Simulation summary

[DFT-PBE] Sr3TiRuO7 (I4mm), on the lattice of Sr3HfRuO7: ⟨dNN⟩ = 2.171 Å, mean bond length between the Ti site and its 6 nearest neighbours = 2.011 Å
[DFT-PBE] hexagonal zinc selenide (No. 186), fixed ZnS cell: ⟨dNN⟩ = 2.358 Å, mean bond length between the Se site and its 4 nearest neighbours = 2.359 Å
[DFT-r2SCAN] cubic pyrochlore yttrium pyrogermanate, +2.4% [111] uniaxial strain, lateral dimensions fixed: ⟨dNN⟩ = 1.987 Å, shortest Ge–neighbor distance in the first coordination shell = 1.913 Å, longest Ge–neighbour distance in the first coordination sphere = 1.953 Å
[DFT-PBE] layered perovskite distrontium ruthenate (No. 139), (001) in-plane biaxial strain of -2.4%, no out-of-plane cell relaxation: ⟨dNN⟩ = 2.109 Å, shortest Ru–neighbor distance in the first coordination shell = 1.894 Å, longest Ru–neighbour distance in the first coordination sphere = 2.103 Å
[DFT-PBE] tetragonal LaAuTi2O6 (No. 123), fixed LaAgTi2O6 cell: ⟨dNN⟩ = 2.103 Å, mean bond length between the Au site and its 12 nearest neighbours = 2.860 Å
[DFT-PBEsol] monoclinic TiNbGeSi3 (No. 5), +1% [100] uniaxial strain, lateral dimensions fixed: ⟨dNN⟩ = 2.562 Å, shortest Si–neighbor distance in the first coordination shell = 2.546 Å, longest Si–neighbour distance in the first coordination sphere = 3.281 Å
[DFT-PBEsol] BaSrRu2O6 (Amm2), +1.5% shear strain between [001] and [010]: ⟨dNN⟩ = 2.107 Å, shortest Ba–neighbor distance in the first coordination shell = 2.651 Å, longest Ba–neighbour distance in the first coordination sphere = 2.713 Å
[DFT-PBEsol] monoclinic Li3Al2Bi2 (No. 12), (010) in-plane biaxial strain of +2%, no out-of-plane cell relaxation: ⟨dNN⟩ = 2.838 Å, shortest Bi–neighbor distance in the first coordination shell = 2.806 Å, longest Bi–neighbour distance in the first coordination sphere = 3.028 Å
[DFT (LDA)] Bi2Se2Te, two-dimensional structure, biaxial in-plane strain ε = +0.8%: ⟨dNN⟩ = 2.917 Å, thickness d from the bottommost to the topmost atom = 7.152 Å, shortest Se–neighbor distance in the first coordination shell = 2.846 Å, longest Se–neighbour distance in the first coordination sphere = 2.846 Å
[DFT-PBEsol] TiWS2Se2, sheet: ⟨dNN⟩ = 2.441 Å, thickness d from the bottommost to the topmost atom = 3.139 Å, a-axis length = 3.311 Å, b = 5.712 Å, mean bond length between the W site and its 6 nearest neighbours = 2.473 Å
[r2SCAN+rVV10] orthorhombic WMoO6 (No. 31), (010) in-plane biaxial strain of +2%, no out-of-plane cell relaxation: ⟨dNN⟩ = 1.781 Å, shortest O–neighbor distance in the first coordination shell = 1.674 Å, longest O–neighbour distance in the first coordination sphere = 2.129 Å
[DFT-PBEsol] TiSeTe, two-dimensional structure: ⟨dNN⟩ = 2.614 Å, thickness d from the bottommost to the topmost atom = 3.391 Å, a-axis length = 3.537 Å, mean bond length between the Ti site and its 6 nearest neighbours = 2.659 Å
[DFT-PBE] rock-salt hafnium nitride (No. 225), (001) in-plane biaxial strain of +2.25%, no out-of-plane cell relaxation: ⟨dNN⟩ = 2.274 Å, shortest N–neighbor distance in the first coordination shell = 2.274 Å, longest N–neighbour distance in the first coordination sphere = 2.325 Å
[DFT-PBE] Hf4ZnSi (I422), +2% uniaxial strain along [110], other dimensions held: ⟨dNN⟩ = 2.776 Å, shortest Zn–neighbor distance in the first coordination shell = 2.629 Å, longest Zn–neighbour distance in the first coordination sphere = 2.862 Å
[DFT-PBEsol] Mg3Zn3SSe5 (P3m1), on the lattice of Cd3Zn3SSe5: ⟨dNN⟩ = 2.491 Å, mean bond length between the Mg site and its 4 nearest neighbours = 2.572 Å
[DFT-PBEsol] rutile germanium dioxide, +1.6% [100] uniaxial strain, lateral dimensions fixed: ⟨dNN⟩ = 1.889 Å, shortest Ge–neighbor distance in the first coordination shell = 1.889 Å, longest Ge–neighbour distance in the first coordination sphere = 1.937 Å